DFT results

Crystal	Case	Theory	Remark	Result
the aqueous oxidation of the Si-As bond of SiH2(OH)-AsH2 (a cluster model of arsenic-doped silicon) by H2O2 with NH3	3 further explicit waters, etchant at 1 mol/L, its parts already together, multistep oxidation	ωB97M-V/SMD//B3LYP-D4	this method missed its lab check	ΔG‡(25 °C, largest rise from reactants or any earlier minimum) 57.7 kJ/mol; log10 of the pseudo-first-order Eyring rate constant per bond in s⁻¹ at 25 °C and 1 mol/L preassociated etchant 2.7
C54 TiSi$_2$(001)/TiN(111) (N-terminated) coincidence interface with Ti at a substitutional Si site	antisite coverage of one per 1.38 nm², surface unit cells matched 7:19, relative rotation 4.2°, -3.1% and -3.6% strain on TiN, a < b < c setting	RPBE	the same calculation in r2SCAN missed its lab check; an idealized interface, with no sites tried inside the TiN; the fracture surfaces are metastable; the host has moments that may be an artifact; the conductor would break within itself first	Rice–Wang change in the work of separation per antisite atom on the TiN fracture surface (negative if embrittling) -1.46 eV
amorphous SiO2 on amorphous InGaZnO4 (model 2)	In atom (bonded to 4 O at 2.07 to 2.25 Å and 1 N at 2.09 Å; bonded to the added N; 1.6 Å into the amorphous InGaZnO4 from the interface) at an O vacancy with 2 N in place of 2 O beside it (charge 0; 1.3 Å into the amorphous InGaZnO4 from the interface) in a stack	PBEsol ΔSCF on HSE06 geometries	atoms' shifts narrowly missed their lab check; one small model of the interface; includes a wider rearrangement of the stack; atoms move off their sites	In 3d XPS peak shift toward higher binding energy from the average position inside the amorphous InGaZnO$_4$ before the defect is introduced 0.25 eV; In 3d initial-state shift with respect to the average binding energy in the interior of the amorphous InGaZnO$_4$ without the defect 0.20 eV; In 3d CLS, screening part (ref. mean line inside defect-free a-InGaZnO$_4$) 0.05 eV
perovskite BaTiO$_3$:Bi,Sc (1 Bi_Ba + 1 Sc_Ti per 8 f.u.)	constant-strain, single-domain values at 0 K for one stress-free quasirandom R3m structure, pseudocubic axes ordered a ≤ b ≤ c	LDA	the same calculation in r2SCAN+rVV10 missed its lab check; the cell is polar, so this may be a frozen ferroelectric's response	lowest principal static dielectric constant 31.6; middle principal value of the diagonalised static permittivity tensor 81.2; largest principal static dielectric constant 81.2